DFT results

| formula | case | theory | remark | gain of s electrons in the atom's sphere (relative to the same atom without the defect) |
|---|---|---|---|---|
| amorphous In-Ga-Zn oxide (In:Ga:Zn = 2:2:1) | In atom (with a share of the trapped electrons; neighbours O at 2.14, 2.19, 2.25 and 2.64 Å; nearest metal Zn at 2.62 Å; 3.21 Å from the defect) at interstitial H (charge -1; as a hydroxyl; nearest metals In at 2.6 Å, In at 2.8 Å, In at 2.9 Å, Ga at 3.0 Å and In at 3.1 Å) | r2SCAN | a learned potential made the glass; the structure isn't a minimum in HSE06; metals trap two of the electrons, and in HSE06 such forms are almost never as stable as charge +1; includes a lasting rearrangement of the glass | 0.20 |
| low-density amorphous InGaZnO4 (4.75 g/cm³) | Ga atom (with a share of the trapped electrons; neighbours O at 1.77, 1.89, 1.90 and 1.92 Å; nearest metal Ga at 2.70 Å; 2.16 Å from the defect) at an O vacancy (charge 0; the missing O was bonded to 1 In, 2 Ga and 1 Zn; nearest metals Ga at 1.6 Å, In at 2.1 Å, Ga at 2.2 Å, Zn at 2.5 Å and Ga at 2.9 Å) | r2SCAN | a learned potential made the glass | 0.05 |
| amorphous Ga-Zn oxide (Ga:Zn = 1:1) | Zn atom (with a share of the trapped electrons; neighbours O at 1.87, 1.91 and 2.28 Å; nearest metal Ga at 2.51 Å; 1.9 Å from the defect) at an O vacancy holding one H (charge -1; as H on metal; the missing O was bonded to 2 Ga and 2 Zn; nearest metals Ga at 1.5 Å, Ga at 1.6 Å, Zn at 1.9 Å, Zn at 2.4 Å and Zn at 2.9 Å) | r2SCAN | a learned potential made the glass; metals trap two of the electrons, and in HSE06 such forms are almost never as stable as charge +1 | 0.05 |
| amorphous multicomponent oxide with In, Ga and Zn cations in a mole ratio of 1:2:1 | In atom (with a share of the trapped electrons; neighbours O at 2.14, 2.20, 2.25, 2.26 and 2.27 Å; nearest metal Ga at 2.81 Å; 2.0 Å from the defect) at an O vacancy holding one H (charge -1; as H on metal; the missing O was bonded to 1 In, 2 Ga and 1 Zn; nearest metals Ga at 1.8 Å, In at 2.0 Å, In at 2.2 Å, Zn at 2.5 Å and In at 3.2 Å) | r2SCAN | a learned potential made the glass; the structure isn't a minimum in HSE06; metals trap two of the electrons, and in HSE06 such forms are almost never as stable as charge +1 | 0.05 |
| amorphous ternary oxide containing gallium and zinc in a mole ratio of 1 to 5 | Ga atom (with a share of the trapped electrons; neighbours O at 1.84, 1.86 and 1.91 Å; nearest metal Ga at 2.59 Å; 1.44 Å from the defect) at an O vacancy (charge 0; the missing O was bonded to 2 Ga and 1 Zn; nearest metals Ga at 1.4 Å, Ga at 1.6 Å, Zn at 1.7 Å, Zn at 3.3 Å and Zn at 3.4 Å) | r2SCAN | a learned potential made the glass | 0.06 |
| amorphous multicomponent oxide with In, Ga and Zn cations in a mole ratio of 1:3:6 | In atom (with a share of the trapped electrons; neighbours O at 2.18, 2.22, 2.28 and 2.28 Å; nearest metal Zn at 2.94 Å; 2.71 Å from the defect) at interstitial H (charge -1; as a hydroxyl; nearest metals Zn at 2.4 Å, Zn at 2.4 Å, Zn at 2.6 Å, Zn at 2.7 Å and In at 2.7 Å) | r2SCAN | a learned potential made the glass; it may ionize in a larger cell; metals trap two of the electrons, and in HSE06 such forms are almost never as stable as charge +1 | 0.16 |
| amorphous multicomponent oxide with In, Ga and Zn cations in a mole ratio of 10:1:1 | In atom (with a share of the trapped electrons; neighbours O at 2.10, 2.15 and 2.15 Å; nearest metal In at 2.74 Å; 2.76 Å from the defect) at interstitial H (charge -1; as a hydroxyl; nearest metals In at 2.6 Å, Zn at 2.6 Å, In at 2.7 Å, In at 2.8 Å and Zn at 2.9 Å) | r2SCAN | a learned potential made the glass; it may ionize in a larger cell; metals trap two of the electrons, and in HSE06 such forms are almost never as stable as charge +1 | 0.16 |
| amorphous In-Ga-Zn oxide (In:Ga:Zn = 1:3:2) | In atom (with a share of the trapped electrons; neighbours O at 2.12, 2.18, 2.38 and 2.42 Å; nearest metal Ga at 2.64 Å; 2.2 Å from the defect) at an O vacancy holding one H (charge -1; as H on metal; the missing O was bonded to 1 In and 3 Ga; nearest metals Ga at 1.8 Å, Ga at 2.2 Å, In at 2.2 Å, Ga at 2.4 Å and Ga at 3.0 Å) | r2SCAN | a learned potential made the glass; metals trap two of the electrons, and in HSE06 such forms are almost never as stable as charge +1; includes a lasting rearrangement of the glass | 0.15 |
| amorphous multicomponent oxide with In, Ga and Zn cations in a mole ratio of 2:1:1 | In atom (with a share of the trapped electrons; neighbours O at 2.17, 2.21, 2.25 and 2.26 Å; nearest metal Ga at 2.75 Å; 1.69 Å from the defect) at an O vacancy (charge 0; the missing O was bonded to 1 In, 1 Ga and 1 Zn; nearest metals Ga at 1.5 Å, In at 1.7 Å, Zn at 2.0 Å, Ga at 3.1 Å and Zn at 3.5 Å) | r2SCAN | a learned potential made the glass | 0.11 |
| amorphous In-Ga-Zn oxide (In:Ga:Zn = 3:1:1) | In atom (with a share of the trapped electrons; neighbours O at 2.15, 2.15 and 2.38 Å; nearest metal In at 3.22 Å; 2.46 Å from the defect) at an O vacancy holding one H (charge -1; as H on metal; the missing O was bonded to 2 In and 1 Ga; nearest metals Ga at 1.9 Å, In at 2.2 Å, In at 2.5 Å, In at 3.5 Å and In at 3.7 Å) | r2SCAN | a learned potential made the glass; it may ionize in a larger cell; metals trap two of the electrons, and in HSE06 such forms are almost never as stable as charge +1 | 0.29 |
| amorphous In-Ga-Zn oxide (In:Ga:Zn = 2:1:2) | In atom (with a share of the trapped electrons; neighbours O at 2.10, 2.14 and 2.14 Å; nearest metal Zn at 2.54 Å; 4.03 Å from the defect) at interstitial H (charge -1; as a hydroxyl; nearest metals Zn at 2.4 Å, In at 2.5 Å, Zn at 2.7 Å, Zn at 2.7 Å and In at 2.9 Å) | r2SCAN | a learned potential made the glass; metals trap two of the electrons, and in HSE06 such forms are almost never as stable as charge +1; includes a lasting rearrangement of the glass | 0.13 |
| amorphous ternary oxide containing gallium and zinc in a mole ratio of 5 to 1 | Ga atom (with a share of the trapped electrons; neighbours O at 1.90, 1.90 and 1.96 Å; H at 1.86 Å; nearest metal Ga at 2.43 Å; 1.58 Å from the defect) at an O vacancy holding one H (charge -1; as H on metal; the missing O was bonded to 3 Ga; nearest metals Ga at 1.6 Å, Ga at 1.8 Å, Ga at 2.1 Å, Ga at 3.4 Å and Ga at 3.4 Å) | r2SCAN | a learned potential made the glass; metals trap two of the electrons, and in HSE06 such forms are almost never as stable as charge +1 | 0.08 |